First-principles data

| compound | symmetry | method | bulk modulus [GPa] |
|---|---|---|---|
| NaMnW2O8 | P-1 | r2SCAN | 93 |
| CsLuAu2Sb2 | P63/mmc | r2SCAN | 44 |
| RbHf3NbN5 | R3m | r2SCAN | 181 |
| Zn6SnO8 | Fm-3m | r2SCAN | 159 |
| Li3Y4AgSe8 | R-3m | r2SCAN | 48 |
| LaBi3O6 | Ia-3 | PBEsol | 120 |
| Ni6HgIn | P-6m2 | r²SCAN+rVV10 | 173 |
| NaSr4GdYAl(BO3)6 | P1 | r2SCAN | 90 |